Simulation summary

Task: estimate the LDA+U result for VF₂Cl₂ (space group #13) (at p = 1.5 GPa).
Answer: magnetic moment per atom 0.20 μB/atom

Q: What does OFR2 give for GdIr₂Ga₂ (space group #139)?
A: The magnetic moment per atom is 1.42 μB/atom.

Task: estimate the PBEsol result for MnIr₃ (space group #123) (biaxially strained by +2.25% in the (110) plane, cell otherwise fixed) (remark: not the ground state).
Answer: magnetic moment per atom 0.00 μB/atom

Q: What does vdW-DF-cx give for D03 Mn₃Si (-3.6% strain along [001], no Poisson relaxation)?
A: The magnetic moment per atom is 0.35 μB/atom.

Q: What does LDA give for Fe2CoPd (space group C2/m)?
A: The magnetic moment per atom is 1.78 μB/atom.

Q: What does PBEsol+SOC give for Heusler MnCo₂Si (+0.5% (001) biaxial strain)?
A: The magnetic moment per atom is 1.25 μB/atom.
Experiment gives unstrained MnCo2Si (Fm-3m) a saturation moment per atom of 1.24 μB (bulk).

Q: What does LDA give for CoNi₃In₄ (space group #229)?
A: The magnetic moment per atom is 0.04 μB/atom.

Q: What does r2SCAN give for CrRu₂Si (space group #166)?
A: The magnetic moment per atom is 0.00 μB/atom.

Task: estimate the r2SCAN result for MnPt₅ (space group #65).
Answer: magnetic moment per atom 0.87 μB/atom

Q: What does HSE06 give for TiCuAu (space group I4mm)?
A: The magnetic moment per atom is 0.20 μB/atom.

Task: estimate the PBEsol result for Co₂Si (space group #225) (+2% (001) biaxial strain).
Answer: magnetic moment per atom 0.19 μB/atom

Q: What does SCAN give for NiCu (space group #221)?
A: The magnetic moment per atom is 0.13 μB/atom.

Q: What does r²SCAN+D3(BJ)-ATM give for TiAlO₃ (space group #148) (+0.5% (0001) biaxial strain)?
A: The magnetic moment per atom is 0.20 μB/atom.

Task: estimate the LDA result for BaNi₂Sn₂O₇ (space group #139) (remark: not the ground state).
Answer: magnetic moment per atom 0.30 μB/atom

Q: What does LDA give for Sc2V2O7 (space group C2/m)?
A: The magnetic moment per atom is 0.18 μB/atom.

Q: What does r2SCAN give for FeCoNi₄ (space group #25)?
A: The magnetic moment per atom is 1.26 μB/atom.

Task: estimate the r2SCAN result for FeCo₂InGa₃ (space group #12) (remark: doubtful).
Answer: magnetic moment per atom 0.03 μB/atom

Q: What does optB88-vdW give for V₆Mn₄CoPd (space group #139)?
A: The magnetic moment per atom is 0.27 μB/atom.

Task: estimate the HSE06 result for Mn₃Te₄ (space group #166).
Answer: magnetic moment per atom 1.86 μB/atom

Q: What does PBEsol give for MgCdCo₂O₄ (space group #160) (remark: not the ground state)?
A: The magnetic moment per atom is 0.73 μB/atom.

Task: estimate the HISS result for CuBi₂VO₆ (space group #12) (using the CuBi₂MnO₆ cell parameters) (remark: doubtful: a control may not isolate what it is meant to, or may not be quite as described).
Answer: magnetic moment per atom 0.20 μB/atom

Task: estimate the PBEsol+SOC result for CrFe₂I₆ (space group #12).
Answer: magnetic moment per atom 1.24 μB/atom

Task: estimate the r2SCAN result for CrAu4 (space group C2/m) (+4.5% biaxial strain in the (001) plane).
Answer: magnetic moment per atom 0.00 μB/atom

Q: What does LDA give for Cu₂Co₂PtMn (space group #123)?
A: The magnetic moment per atom is 1.12 μB/atom.